Calculated properties

formula, space group, system, theory, remark, result
tetragonal TaPt2Ag, I4/mmm, -, BEEF-vdW, doubtful: it includes the strain energy of another functional's geometry, ΔEf -0.33 eV per atom
Rb2Ca2SbBi, P4mm, +1.5% uniaxial strain along [100], r²SCAN, -, lattice constant c 8.518 Å; volumetric mass density 3.795 g cm⁻³; mean nearest-neighbor separation 3.374 Å; shortest center-to-vertex distance in the Rb coordination polyhedron 3.750 Å; distance from rubidium to the furthest atom in its first coordination sphere 4.768 Å; strain averaged over the two transverse directions -0.304 %
monoclinic Fe2Pt3Ni, C2/m, -, HSE06, -, ΔEf -0.53 eV per atom
tetragonal B5N4As, I-4, -, GFN1-xTB (tight binding), -, theoretical Eg 6.05 eV